| formula | symmetry | system | theory | remark | result |
|---|---|---|---|---|---|
| PbSe2 | #205 | O_Se defect, defect formation energy minimized over growth conditions | r2SCAN+rVV10 with HSE06 band edges | further charges may be stable | E_form at the VBM (q = -2) -0.09 eV |
| GaPSeS3 | #1 | N_S defect, 1a site, fractional coordinates 0.36, 0.86, 0.26, growth limit where the defect forms most readily | r2SCAN with HSE06 band edges | further charges may be stable | E_form at the VBM (q = +1) 2.94 eV; E_form at the VBM (q = 0) 2.46 eV; E_form at the VBM (q = -1) 3.38 eV |
| Ag2CdSnSeS3 | #8 | Nd_Cd defect, defect formation energy minimized over growth conditions | r2SCAN+rVV10 with HSE06 band edges | - | E_form at the VBM (q = +1) 0.74 eV; E_form at the VBM (q = 0) 1.85 eV; E_form at the VBM (q = -1) 3.42 eV |
| HgZn2S3 | #43 | H_i defect, defect formation energy minimized over growth conditions | r2SCAN with HSE06 band edges | further charges may be stable | E_form at the VBM (q = +1) 0.12 eV; E_form at the VBM (q = -1) 4.25 eV |